When tin(II) selenide (SnSe) (P6$_3$mc, hexagonal) is calculated with LDA, the formation energy is -0.3 eV/atom. When SnSe (Pnma) is measured, the formation enthalpy is -88.6 kJ/mol.
We ran SCAN+rVV10 on RuIn2 (P4/mmm) and found that its formation energy is -0.1 eV/atom.
We ran r²SCAN on copper ruthenium fluoride (Cu3RuF7) (Cm, No. 8) (remark: doubtful: it includes the strain energy of another functional's geometry) and found that its formation energy is -1.6 eV/atom.
When Co$_7$Sn (Fm$\bar{3}$m, cubic) is calculated with RPA@PBEsol (remark: doubtful: it includes the strain energy of another functional's geometry), the formation energy is 0.1 eV/atom.
We ran MS0 on MgPtAu$_6$ (I4/mmm, tetragonal) and found that its formation energy is -0.3 eV/atom.
We ran HSE on La$_2$Cr$_2$C$_3$ (C2/m, monoclinic) (remark: doubtful: it includes the strain energy of another functional's geometry) and found that its formation energy is 0.1 eV/atom.
When RuBi$_4$I$_2$ (I4/m, tetragonal) is calculated with rev-vdW-DF2, the formation energy is -0.3 eV/atom.
When TaWIr$_3$Co$_3$ (Amm2, orthorhombic) is calculated with GGA-PBEsol, the formation energy is -0.3 eV/atom.